First-principles data

Crystal, Symmetry, Theory, ΔHf [eV atom⁻¹]
SrPtGa, P63/mmc, vdW-DF2, -0.98
MgZr3, "P-6m2, No. 187", HSE06 hybrid DFT, 0.07